At the r2SCAN level, Ge₃SSe₂ [No. 15] shows a ΔEf of -0.14 eV per atom. At the GW (G0W0@r2SCAN) level, AlSc₂Y₂N₅ [No. 160] (-1% [11̄00] uniaxial strain) shows a calculated direct band gap of 1.744 eV. At the GW (G0W0@HSE06) level, GaAl4As4Sb [I-4m2] shows a calculated VBM–CBM gap of 1.80 eV. According to PET-MAD-S 1.6 (machine-learned potential), ordered Ga₀.₂In₀.₈P₀.₄As₀.₆ [No. 119] has a C44 of 41.43 GPa, a VRH Poisson's ratio of 0.283, an empirical Vickers hardness estimate of 4.694 GPa, an aggregate compressional wave velocity VP of 4.447 km/s, an isotropic aggregate VS of 2.447 km/s and a ΘD (elastic) of 273.8 K. According to PBEsol, RuScNaH₆ [No. 216] has a K0 of 78 GPa. At the HSE06 level, Ni₅Zr [No. 65] (-0.8% [010] uniaxial strain) shows a calculated VBM–CBM gap of 0.00 eV. Experiment gives unstrained Ni5Zr (AuBe5 type, F-43m) a band gap of 0 eV (a metal, no gap). At the SevenNet-0 (machine-learned potential) level, YbBaB₂O₆ [No. 148] (remark: without LO-TO splitting) shows a top zone-centre optical mode of 1134 cm^-1. According to MACE-MPA-0 (machine-learned potential), PtCa₂O₄ [No. 65] has a lowest optical phonon frequency at Γ (imaginary shown as negative) of 115.4 cm^-1.